Simulation summary

[r2SCAN] Nb4Ta4Tc (I4/mmm): unscreened Drude ħω_p = 6.07 eV, minimum unscreened ħω_p over polarizations = 5.19 eV, lowest plasmon energy ħω_pl = 14.12 eV, solar absorptance of an opaque sample = 34 %, visible light transmittance of a 10 nm film = 21 %, hyperbolic window width = 0.00 eV
[r2SCAN] Au3CaGa4 (P4/mmm): total DOS at the Fermi energy calculated with SOC = 0.34 per eV per atom
[r2SCAN] AgGa5 (Cmmm): shortest Ag–Ga distance = 2.87 Å, first-neighbor distance r(Ga–Ga) = 2.88 Å
[r²SCAN+rVV10] Br2GeLu2 (R-3m): m* of holes parallel to the (001) plane = 0.62 mₑ, hole effective mass along [001] = 17 mₑ
[r²SCAN+rVV10] Cl8Cs3Nb (P63mc): stiffness coefficient c11 = 24.3 GPa, stiffness coefficient c12 = 14.4 GPa, stiffness coefficient c13 = 7.7 GPa, stiffness coefficient c33 = 22.8 GPa, stiffness coefficient c44 = 4.9 GPa
[r²SCAN+U] Ba2Ir3NiO12 (C2/m): ωp = 1.29 eV, root-mean-square Fermi velocity = 1.37 ×10⁵ m/s, resistivity–mean free path product (ρλ) = 46.4 ×10⁻¹⁶ Ω m², min. plasma freq. = 1.10 eV, ħω_p (max) = 1.42 eV, product of resistivity and electron mean free path along the most favourable axis = 39.9 ×10⁻¹⁶ Ω m²
[r²SCAN+rVV10] CeRb4Te8Y3 (R-3m): net magnetic moment μ = 0.06 μ_B/atom
[r2SCAN] Ir4PSi (P4/mmm), 193Ir Mössbauer parameters: iridium isomer shift referenced to metallic iridium = -0.55 mm/s
[r2SCAN] cupric oxide (I4/m): avg. spin mag. moment per Cu (own + induced) = 0.78 Bohr magnetons
[r2SCAN] Ir2Ru (P-3m1): ωp = 9.53 eV, root-mean-square Fermi velocity = 7.25 ×10⁵ m/s, resistivity–mean free path product (ρλ) = 4.21 ×10⁻¹⁶ Ω m², min. plasma freq. = 8.34 eV, ħω_p (max) = 10.07 eV, product of resistivity and electron mean free path along the most favourable axis = 3.78 ×10⁻¹⁶ Ω m²
[r2SCAN] HfNb3Ti2 (P-1): DOS at the Fermi level = 1.34 per eV per atom
[r2SCAN] La3ZnSi2 (Pnma): net magnetization = 0.069 T, spin polarisation P(EF) = 72 %
[r2SCAN] B7FeTa3 (Cmcm): mean imaginary part of the interband dielectric function from 800 to 2500 nm = 58
[r2SCAN] As2Pd7Sc (I4/mmm): DOS at the Fermi level = 0.40 per eV per atom
[r²SCAN+rVV10] La5Sb2NSe (P4/mmm): total DOS at the Fermi energy calculated with SOC = 0.75 per eV per atom
[r2SCAN] AgCoLa2Zn (P4/mmm): stiffness coefficient c11 = 101 GPa, stiffness coefficient c12 = 34.0 GPa, stiffness coefficient c13 = 25.6 GPa, stiffness coefficient c33 = 141 GPa, stiffness coefficient c44 = 11.9 GPa, stiffness coefficient c66 = 25.8 GPa